Computed values

With r²SCAN+rVV10, we obtain for an unsupported r-HfO2(111) film (R3, 4 cation layers) (indexed with a = 5.1 Å, b = 5.1 Å, c = 5.1 Å, no adsorbates, positive and negative faces defined by the polarization of the unrelaxed slab) (remark: not checked against measurements; the film left that phase as it relaxed, and what it became depends on the search) a surface excess energy per unit area relative to the parent crystal, averaged over both sides of 1.308 J/m², an energy with respect to the bulk monoclinic (P21/c) phase of 638.5 meV per cation and a vacuum level on the side the polarization points toward minus that on the opposite side of -1.80 eV.